Calculated properties

monoclinic Fe3Pb4 [C2/m, monoclinic]; r2SCAN; average distance from the Pb site to its 5 nearest neighbors 2.858 angstrom
monoclinic Pb2W2N5 [C2/m, monoclinic]; PBEsol; average distance from the Pb site to its 5 nearest neighbors 2.664 angstrom